MoHfO5 in Pm, monoclinic by PBEsol => unit-cell parameter a 3.921 Å, cell length b 3.759 Å, unit-cell parameter c 6.461 Å, density 6.247 g/cm3, mean nearest-neighbor separation 1.877 Å, mean bond length at the Mo site for 6-fold coordination 1.919 Å
AlGa2Sb3 in Cm, monoclinic by r2SCAN => unit-cell parameter a 22.58 Å, cell length b 4.354 Å, unit-cell parameter c 7.528 Å, angle between the a and c axes of the conventional cell 109.4 deg
WTi3CN in C2, monoclinic by PBE => unit-cell parameter a 5.958 Å, cell length b 8.707 Å, unit-cell parameter c 4.144 Å, density 7.594 g/cm3, mean nearest-neighbor separation 2.052 Å, mean bond length at the W site for 3-fold coordination 2.067 Å
FeSbO4, (110) film, about 7 Å thick (on the ordered crystal's own axes) by PBE => unit-cell parameter a 6.079 Å, cell length b 9.441 Å, mean nearest-neighbor separation 1.915 Å, separation of the outermost nuclei along the surface normal 6.542 Å
BiTe in P-3m1, trigonal, I at the Te position (ITe) (site 3 of 3), 1 in 18 by rVV10 => unit-cell parameter a 4.556 Å, unit-cell parameter c 24.33 Å, mean dopant-site bond length (CN = 3) 3.336 Å, ΔV_atom/V_atom 0.952 %
AgAl in P-6m2 by PBE => unit-cell parameter a 2.978 Å, unit-cell parameter c 4.408 Å
In2GaP2Sb in P3m1, Mg substituting for In (next to 3 P and 1 Sb), 25% Mg by PBEsol => unit-cell parameter a 4.120 Å, unit-cell parameter c 10.62 Å, mean dopant-site bond length (CN = 4) 2.588 Å, ΔV_atom/V_atom -1.549 %
ZnO in P63mc by r2SCAN => unit-cell parameter a 3.234 Å, unit-cell parameter c 10.49 Å
GaBNP in Pmn2_1, orthorhombic by r2SCAN => unit-cell parameter a 3.194 Å, cell length b 5.544 Å, unit-cell parameter c 5.287 Å
B2TaNbO8 in I-4m2, Sn substituting for Ta, 1 in 4 by PBE => unit-cell parameter a 6.305 Å, unit-cell parameter c 5.532 Å, mean dopant-site bond length (CN = 8) 2.147 Å, ΔV_atom/V_atom 1.033 %
SnSi2Ge3 in I-4m2, tetragonal by PBEsol => unit-cell parameter a 4.050 Å, unit-cell parameter c 17.25 Å, density 4.611 g/cm3, mean nearest-neighbor separation 2.456 Å, smallest separation between two non-hydrogen atoms 2.427 Å
MoNbCN in R3m, rhombohedral by PBE => unit-cell parameter a 3.132 Å, unit-cell parameter c 15.35 Å
HfWO5 in Pmc21 by r2SCAN => unit-cell parameter a 3.560 Å, unit-cell parameter c 6.088 Å, density 6.448 g/cm3, mean nearest-neighbor separation 1.847 Å, mean bond length at the Hf site for 4-fold coordination 1.963 Å
GeSb2Te4 in R-3m, rhombohedral by PBEsol => unit-cell parameter a 4.251 Å, unit-cell parameter c 38.71 Å; vs measured: a = 4.24, c = 41.125 Å (stable, layered)
RhAsI in P3m1, Ge substituting for As, 1 in 9 by PBE+D3(BJ) => unit-cell parameter a 3.784 Å, unit-cell parameter c 5.325 Å, mean dopant-site bond length (CN = 3) 2.434 Å, ΔV_atom/V_atom 0.299 %
ZrLa2BaO6 in P2_1/c, monoclinic by PBEsol => unit-cell parameter a 10.09 Å, cell length b 5.530 Å, unit-cell parameter c 6.013 Å, density 5.961 g/cm3, mean nearest-neighbor separation 2.206 Å, angle between the a and c axes of the conventional cell 91.00 deg